PbSnSTe in R3m, (11-20) surface, 8.8 Å film by DFT (PBE) => conduction band minimum below the vacuum level 3.59 eV
LaRh3B2 in P6/mmm, neutral La vacancy, 36-atom cell by DFT (PBE) => D(E) averaged from about 0.4 eV below to about 0.4 eV above EF 0.414 states/eV per atom
Cu2SnBi in P-6m2, (11-20) slab, 4.2 Å thick layer by DFT (PBEsol) => workfunction 4.49 eV
ThPt2 in Fd-3m, Sr substituting for Th, 1 in 8 by DFT (r2SCAN) => lattice parameter a 7.798 angstrom, average bond length at the dopant site (16 nearest neighbors) 3.275 angstrom, volume change per atom -0.117 %
A15 V3Au in Pm-3n, cadmium-for-gold substitution (Cd(Au)), 1-in-8 replacement by PET-OMat-S (machine-learned potential) => ΔE_sub 1.50 eV
Li4Sc2BiSbS8 in P-1 by DFT (PBEsol) => orientationally averaged effective hole mass (harmonic average) 0.482 m₀, E_mix (ref. Li2ScBiS4 and Li2ScSbS4, both C2/m) 0.660 meV per atom
YScAl2O6 in R3 by rSCAN (remark: doubtful) => orientationally averaged effective hole mass (harmonic average) 1.802 m₀
Al8N2As4SbP in Fmm2 by DFT (r2SCAN) => calculated density 3.761 g cm⁻³, mean nearest-neighbour distance 2.276 angstrom, lattice parameter a 7.635 angstrom, b-axis lattice constant 7.667 angstrom, lattice constant c 21.01 angstrom, mean Sb–neighbor distance (4 nearest neighbors) 2.557 angstrom
lanthanum monoselenide (LaSe), (001) surface slab, around 9 angstroms thick, outermost lanthanum swapped out for manganese by DFT (PBE) => theoretical bandgap 0.00 eV
AgCu, (001) film, about 9 Å thick, with Ni for the outermost Ag by DFT (PBEsol) (remark: doubtful: the average over energy may be far from the value at the Fermi level itself, and can even change the other way) => D(E) averaged from about 0.2 eV below to about 0.2 eV above EF 0.907 states/eV per atom
ilmenite-type ZnTiO3 in R-3, (11-20) surface, 7.6 Å film by DFT (PBEsol) => mean nearest-neighbour distance 1.881 angstrom, height difference between the highest and lowest nuclei in the film 6.619 angstrom, minimum nearest-neighbour distance 1.810 angstrom
1T-SnSe2 in P-3m1, sheet, 5 layers by DFT (LDA) => conduction band minimum below the vacuum level 5.64 eV; vs lab value: SnSe2 (P-3m1): electron affinity = 5.18 eV (n-type)
Al2PAs in Cm, tin-for-arsenic substitution (SnAs) (site 3 of 3), with 16.7% tin by RPBE+D3 (remark: doubtful) => theoretical widest DOS gap near the Fermi level EF 0.341 eV
α-cobalt, (0001) slab, 14.1 Å thick layer by DFT (PBEsol) => D(E) averaged from about 0.2 eV below to about 0.2 eV above EF 0.902 states/eV per atom, degree of spin polarisation around EF -64.84 %, maximum local spin moment 1.788 Bohr magnetons
Zr3Al in Pm-3m by DFT (PBE) => D(E) averaged from about 0.2 eV below to about 0.2 eV above EF 0.726 states/eV per atom, mean Fermi speed 3.191 10⁵ m/s
manganese antimonide (MnSb) in P6_3/mmc, (11-20) slab, 4.0 Å thick layer by DFT (r2SCAN) (remark: doubtful: it includes the strain energy of another functional's geometry) => surface energy 0.70 J/m²
quartz (silicon dioxide) in P3_221, (0001) slab, 5.5 Å thick layer by DFT (PBE) => IP 8.28 eV; vs lab value: SiO2 (amorphous): ionisation energy = 9.4 eV
WMoSeSTe2, two-dimensional structure by DFT (r2SCAN) => E_mix (reference: WMoS2Te2 and WMoSe2Te2 sheets of the same type) -2.769 meV per atom
In2GaAl2N5 in Cm by DFT (PBEsol) => electron band mass 0.16 m₀
4H-Cu in P63/mmc, (10-10) surface, 4.5 Å film by DFT (LDA) => workfunction 5.10 eV; vs lab value: Cu (Fm-3m): work function = 4.7 eV (photoelectric)
NaLaHfZrO6 in Cm by DFT (PBE) (remark: doubtful: it includes the strain energy of another functional's geometry) => E_f -3.19 eV per atom
ZrTiSnSe6 in Cm, two-dimensional structure, 2-layer stack by DFT (LDA) => D(E) averaged from about 0.2 eV below to about 0.2 eV above EF 0.187 states/eV per atom
AlB5P5N in P31m by PET-MAD-S 1.6 (machine-learned potential) => aggregate shear-wave velocity VS 6.737 km s⁻¹, Debye characteristic temperature from elastic data 971.1 K
GaAl2As3 in P3m1, (11-20) slab, 10.0 Å thick layer by DFT (PBE) (remark: doubtful: it includes the strain energy of another functional's geometry) => surface energy 0.66 J/m²